formula & case & theory & remark & result \\
\hline
bare Ru(0001) slab & surface Ru atom (bonded to 9 Ru, and to Mo of the adsorbate; 0.1 Å above the adsorbate-free surface's top heavy atom; one of 2 alike) beside the adsorbed product of the step MoCl3* → MoCl2* + Cl* (earlier: MoCl5 dissociates at its bond to Cl, then the fragment gives Cl to the face), adsorbed at a surface density of 0.99 × 10¹⁴ per cm² & r²SCAN on r²SCAN+rVV10 geometries & the product may have lower forms & ground-state q$_{Bader}$(Ru) -0.11 e; q$_{Bader}$(Ru) with the core hole (hole charge included) -0.41 e; difference between the highest and lowest initial-state Ru 3d5/2 shifts of like atoms 0.07 eV \\
clean (110) surface of RuAl & surface Ru atom (bonded to H, 6 Al and 4 Ru; level with the adsorbate-free surface's top heavy atom; one of 2 alike) beside reacted B2H6 (split into B2H4 (on Ru) and 2 × H (on Ru)), adsorbed at a surface density of 1.00 × 10¹⁴ per cm² & r²SCAN on r²SCAN+rVV10 geometries & other products may be lower & ground-state q$_{Bader}$(Ru) -1.65 e; q$_{Bader}$(Ru) with the core hole (hole charge included) -1.50 e \\
OH-terminated amorphous SiO$_{2}$ (4.1 OH nm⁻²) & Ru atom (in a molecule with no bond to the surface; bonded to 10 C) of intact adsorbed (benzene)(1,3-cyclohexadiene)ruthenium, adsorbed at a surface density of 0.69 × 10¹⁴ per cm² & r²SCAN on r²SCAN+rVV10 geometries & one small patch, and a learned potential made the glass; the surface is metastable, as it has a lower form & ground-state q$_{Bader}$(Ru) 0.55 e; q$_{Bader}$(Ru) with the core hole (hole charge included) 0.28 e; Bader electrons gained by the adsorbate upon core-hole creation (overestimates the charge transfer) 0.07 \\